Simulation summary

Task: estimate the PBEsol result for GaInS₃ (space group C2/m) (biaxially strained by -0.5% in the (001) plane).
Answer: strain energy Es 0.579 meV atom⁻¹ and average in-plane stress (tensile positive) -0.696 GPa